Computed values

At the r2SCAN+rVV10 level, orthorhombic Fe2Se (Cmcm, No. 63) shows a Fe–Se nearest-neighbor distance of 2.39 Å and a shortest Fe–Fe bond length of 2.46 Å.